We ran optB88-vdW on monoclinic Hf₂TaTe₆ (space group C2/m, No. 12) and found that its D(E) averaged from about 0.4 eV below to about 0.4 eV above E_F is 0.463 states/eV per atom.
We ran DFT-r2SCAN on monoclinic Pd₄Ag₃ (space group C2/m, No. 12) and found that its D(E) averaged from about 0.4 eV below to about 0.4 eV above E_F is 0.790 states/eV per atom.
When orthorhombic RhPtPdSn (space group Pmmm, No. 47) is calculated with TASK, the D(E) averaged from about 0.4 eV below to about 0.4 eV above E_F is 0.736 states/eV per atom.
When a neutral Ge vacancy (site 1 of 2) in Zr2Ge (space group P31m) (27-atom cell) is calculated with r²SCAN+rVV10, the D(E) averaged from about 0.4 eV below to about 0.4 eV above E_F is 0.788 states/eV per atom.
When neutral V_B in orthorhombic In₂BPAs₂ (space group Imm2, No. 44) (30-atom cell) is calculated with DFT-PBEsol, the D(E) averaged from about 0.4 eV below to about 0.4 eV above E_F is 0.307 states/eV per atom.
We ran r²SCAN+rVV10 on Mo substituting for Zr (next to 6 Au and 4 Pt) in Zr2PtAu3 (space group P4mm) (1 in 8) and found that its D(E) averaged from about 0.4 eV below to about 0.4 eV above E_F is 0.408 states/eV per atom, its near-E_F spin polarization is 17.08 %, its net spin magnetization integrated over the cell is 1.943 μ_B and its max. atomic spin moment m_s is 1.145 μ_B.
We ran DFT-PBEsol on Sc_Ta in cubic Ta₆GaSb (space group Pm3̄, No. 200) (1 in 24) and found that its D(E) averaged from about 0.4 eV below to about 0.4 eV above E_F is 0.964 states/eV per atom.
We ran DFT-HSE06 on Si_Al in κ-Co₃AlC (12.5% Si) and found that its D(E) averaged from about 0.4 eV below to about 0.4 eV above E_F is 0.319 states/eV per atom.